{"formula": "Zn₃HgS₄", "sg": "P-4m2, no. 115", "case": "neutral missing Zn atom (site 1 of 2), under +1.2% of biaxial strain in the (001) plane (on the ordered crystal's own axes), 32-atom cell, from the pure elements", "xc": "GGA-PBEsol", "energy of formation [eV]": 3.8}
{"formula": "MnCuAs(100) slab", "sg": "P4/nmm, no. 129", "case": "7.1 Å film", "xc": "GGA-PBEsol", "remark": "not the ground state", "work function [eV]": 4.5}